First-principles data

According to rev-vdW-DF2//r2SCAN+rVV10, the reaction N-SiH2(NHtBu)* + N → N-SiH(NHtBu)* + NH (hydrogen abstraction by a radical; following N-H* + SiH2(NHtBu)2 → N-SiH2(NHtBu)* + tBuNH2; the grafted Si is bonded to one NH of the surface) on β-Si3N4(0001) with respective NH2 and NH surface densities of 6.0 and 6.0 nm⁻² (slab area 1.50 nm² per cell) (remark: not checked against measurements; no other adsorption site was searched) has an adsorption energy before reaction (negative if bound) of -0.21 eV.
At the HSE06-D3(BJ)//r2SCAN+rVV10 with a CCSD(T) cluster correction level, the etch step (*Si)2SiCl2 + F(g) → (*Si)SiCl2F + *Si• (F• breaking the Si-Si back bond; once the site has reacted with 1 Cl2) on Si(111), with one Cl on each top Si atom (1.15 nm² cell) (remark: not checked against measurements; an adsorbed atom starts beneath the surface; includes the strain of a crowded layer) shows an adsorption energy before reaction (negative if bound) of -0.16 eV.
According to RPBE//r2SCAN+rVV10, the reaction O-Si(OMe)3* + H2O → O-Si(OH)(OMe)2* + MeOH (co-reactant's ligand exchange; following O-H* + Si(OMe)4 → O-Si(OMe)3* + MeOH; the grafted Si is bonded to one O of the surface) on amorphous SiO2 with an areal OH density of 4.1 groups/nm² (periodic surface cell, 1.45 nm²) (remark: not checked against measurements; one patch of a glass that a learned potential made) has an adsorption energy before reaction (negative if bound) of -0.14 eV, a reaction energy (from the separated reactants to the separated products) of 0.06 eV, a reaction energy (from the separated reactants to the separated products, at the best site found) of -0.19 eV, a reaction energy (from the separated reactants to the adsorbed products, before desorption) of 0.09 eV and a desorption energy of the gaseous product of -0.04 eV.
According to rev-vdW-DF2//r2SCAN+rVV10, the reaction InMe3 → InMe2* + Me* (dissociative adsorption) on bare Cu2O(111) (slab area 1.24 nm² per cell) (remark: not checked against measurements; a more strongly bound state lies off this path; includes a rearrangement of the surface; the gas binds more strongly elsewhere, from where a barrier would be higher; the reference surface relaxed to a lower form; the surface rearranged as it relaxed) has an adsorption energy before reaction (negative if bound) of -1.73 eV.
According to RPBE//r2SCAN+rVV10, the etch step (*Ge)(*GeH)GeBr2 + HBr(g) → (*Ge)GeBr3 + *GeH2 (HBr breaking the Ge-Ge chain bond; once the site has reacted with 1 HBr) on hydrogen-terminated germanium (110) with one Ge-H bond per top-layer atom (supercell cross-section 1.36 nm²) (remark: not checked against measurements) has an adsorption energy before reaction (negative if bound) of 0.06 eV.
At the HSE06-D3(BJ)//r2SCAN+rVV10 level, the ligand transfer F* + SiCl2(CH3)2 → Cl* + SiFCl(CH3)2, which hands Cl to a top Ga atom (originally bonded to 3 F and 2 O) on fluorinated β-Ga2O3(010), θ(F) = 11.6 nm⁻² (1.37 nm^2 surface supercell) (remark: not checked against measurements; the surface is metastable, as it has a lower form) shows an adsorption energy before reaction (negative if bound) of -0.91 eV and a reaction energy (from the separated reactants to the adsorbed products, before desorption) of -1.20 eV.
At the rev-vdW-DF2//r2SCAN+rVV10 level, the reaction NH3(g) + CH3* → NH2* + CH4(g) (exchange with a surface group; the molecule's H atom bonds to the surface group's C atom, and the rest of the molecule stays on the surface) at a surface Ga atom on otherwise clean GaN(10-10) under −1.5% in-plane strain (neighbouring N capped by H, 1.28 nm² simulation cell) (remark: not checked against measurements) shows an adsorption energy before reaction (negative if bound) of -1.56 eV, a reaction energy (from the separated reactants to the separated products) of -0.43 eV, a reaction energy (from the separated reactants to the adsorbed products, before desorption) of -0.64 eV and a desorption energy of the gaseous product of 0.21 eV.
At the ωB97M-V//r2SCAN+rVV10 level, the reaction Si(SiH3)4(g) + H* → Si(SiH3)3* + SiH4(g) (exchange with a surface group; the two bonds swap partners) at a surface Ge atom next to Si on hydrogen-terminated Si(001)-2×1 surface (periodic surface cell, 2.36 nm²) (remark: not checked against measurements) shows an adsorption energy before reaction (negative if bound) of -0.72 eV and a reaction energy (from the separated reactants to the separated products) of -0.87 eV.
At the HSE06-D3(BJ)//r2SCAN+rVV10 level, the reaction Cr(CO)6 → Cr(CO)5* + CO (neutral ligand's displacement) on hydroxyl-terminated α-Al2O3(0001), 15.3 bridging OH per nm² (periodic surface cell, 1.37 nm²) (remark: not checked against measurements) shows an adsorption energy before reaction (negative if bound) of -0.54 eV, a reaction energy (from the separated reactants to the separated products) of 0.44 eV, a reaction energy (from the separated reactants to the adsorbed products, before desorption) of 0.19 eV and a desorption energy of the gaseous product of 0.25 eV.
At the rev-vdW-DF2//r2SCAN+rVV10 level, the reaction AsH2C(CH3)3(g) + CH3* → AsHC(CH3)3* + CH4(g) (exchange with a surface group; the molecule's H atom bonds to the surface group's C atom, and the rest of the molecule stays on the surface) at a surface In atom at the trench's edge on otherwise clean InAs(001)-β2(2×4) (a neighbouring As bears H, 2.96 nm² cell) (remark: not checked against measurements) shows an adsorption energy before reaction (negative if bound) of -0.77 eV, a reaction energy (from the separated reactants to the separated products) of -0.76 eV, a reaction energy (from the separated reactants to the adsorbed products, before desorption) of -0.96 eV and a desorption energy of the gaseous product of 0.19 eV.
According to RPBE//r2SCAN+rVV10, the reaction Si2H6(g) → SiH3* + SiH3* (dissociative adsorption; SiH3 goes to the In atom and SiH3 to the Sb atom) at two bonded surface atoms (bare In and bare Sb) on clean InSb(110) (1.80 nm² cell) (remark: not checked against measurements) has an adsorption energy before reaction (negative if bound) of 0.21 eV and a reaction energy (from the separated reactants to the product) of 0.08 eV.
According to RPBE//r2SCAN+rVV10, the reaction GeH4(g) + H* → GeH3* + H2(g) (exchange with a surface group; the molecule's H atom bonds to the surface group's H atom, and the rest of the molecule stays on the surface) at a surface N atom on H-covered InN(000-1) (H on three top atoms in four, 1.30 nm² cell) (remark: not checked against measurements) has an adsorption energy before reaction (negative if bound) of 0.10 eV, a reaction energy (from the separated reactants to the separated products) of 0.57 eV, a reaction energy (from the separated reactants to the adsorbed products, before desorption) of 0.59 eV and a desorption energy of the gaseous product of -0.02 eV.